Simulation summary

Q: What does r²SCAN give for HfZrCO (P4/mmm, tetragonal)?
A: The density of states within about 0.2 eV of the Fermi level is 0.347 states/eV per atom, the mean Fermi velocity is 7.791 10⁵ m/s, the shear modulus (Hill average) is 135.0 GPa, the Young's modulus (Hill average) is 340.6 GPa, the elastic constant C11 is 386.1 GPa and the elastic constant C12 is 221.0 GPa.